compound; method; remark; result
single Re adatom at a B-type step on Re(0001); transition-state theory on PBEsol with r2SCAN+rVV10's prefactor; "the same calculation in r2SCAN+rVV10 missed its lab check on barriers; the prefactor is assumed, and may be tenfold off"; "k_ex,down per path (T = 25 °C) 0.33 s⁻¹; k_ex,down per path (T = 100 °C) 130 s⁻¹; k_ex,down per path (T = 250 °C) 110000 s⁻¹; k_ex,down per path (T = 400 °C) 4.8e+06 s⁻¹"
single Nb adatom at a close-packed step on Nb(110); transition-state theory on PBEsol; "the same calculation in r2SCAN+rVV10 missed its lab check on barriers; the prefactor is assumed, and may be tenfold off"; "k_ex,down per path (T = 25 °C) 4.7e+07 s⁻¹; k_ex,down per path (T = 100 °C) 3.7e+08 s⁻¹; k_ex,down per path (T = 250 °C) 4e+09 s⁻¹; k_ex,down per path (T = 400 °C) 1.5e+10 s⁻¹"
isolated Cr adatom at the A-type step (square microfacet) of Cu(111); transition-state theory on PBEsol with r2SCAN+rVV10's prefactor; "the same calculation in r2SCAN+rVV10 missed its lab check on barriers; the prefactor is assumed, and may be tenfold off"; "k_ex,down per path (T = 25 °C) 15000 s⁻¹; k_ex,down per path (T = 100 °C) 570000 s⁻¹; k_ex,down per path (T = 250 °C) 3.8e+07 s⁻¹; k_ex,down per path (T = 400 °C) 3.8e+08 s⁻¹"
a single Cr adatom at an A step (with a square microfacet) of Pt(111); transition-state theory on r2SCAN+rVV10 with PBEsol's prefactor; "this method missed its lab check on barriers; the slab's magnetism may be an artefact; the prefactor is assumed, and may be tenfold off"; "k_ex,down per path (T = 25 °C) 1.9e+06 s⁻¹; k_ex,down per path (T = 100 °C) 3.2e+07 s⁻¹; k_ex,down per path (T = 250 °C) 8.2e+08 s⁻¹; k_ex,down per path (T = 400 °C) 5e+09 s⁻¹"
isolated Sb adatom at the A-type step (square microfacet) of Pd(111); transition-state theory on RPBE with PBEsol's prefactor; "the same calculation in r2SCAN+rVV10 missed its lab check on barriers; the slab's magnetism may be an artefact; the prefactor is assumed, and may be tenfold off; only a scale, as the barrier is under 3 kT"; "k_ex,down per path (T = 100 °C) 1.1e+11 s⁻¹; k_ex,down per path (T = 250 °C) 2.7e+11 s⁻¹; k_ex,down per path (T = 400 °C) 4.3e+11 s⁻¹"
a single Pt adatom at a close-packed step of Au(100); transition-state theory on r2SCAN+rVV10; "this method missed its lab check on barriers; the search for paths was incomplete; the adatom is metastable, as it's lower once it enters or rearranges the surface; a saddle lies slightly off the traced path; the prefactor is assumed, and may be tenfold off"; "k_ex,down per path (T = 25 °C) 2.3e+07 s⁻¹; k_ex,down per path (T = 100 °C) 2.4e+08 s⁻¹; k_ex,down per path (T = 250 °C) 3.3e+09 s⁻¹; k_ex,down per path (T = 400 °C) 1.4e+10 s⁻¹"
isolated Zr adatom at the A-type step (square microfacet) of Rh(111); transition-state theory on RPBE with PBEsol's prefactor; "the same calculation in r2SCAN+rVV10 missed its lab check on barriers; the prefactor is assumed, and may be tenfold off"; "k_ex,down per path (T = 25 °C) 1.2e+07 s⁻¹; k_ex,down per path (T = 100 °C) 1.4e+08 s⁻¹; k_ex,down per path (T = 250 °C) 2.2e+09 s⁻¹; k_ex,down per path (T = 400 °C) 1e+10 s⁻¹"
isolated Au adatom at the A-type step (square microfacet) of Ag(111); transition-state theory on RPBE with r2SCAN+rVV10's prefactor; "the same calculation in r2SCAN+rVV10 missed its lab check on barriers; the prefactor is assumed, and may be tenfold off"; "k_ex,down per path (T = 25 °C) 7.4e+07 s⁻¹; k_ex,down per path (T = 100 °C) 5.1e+08 s⁻¹; k_ex,down per path (T = 250 °C) 4.7e+09 s⁻¹; k_ex,down per path (T = 400 °C) 1.6e+10 s⁻¹"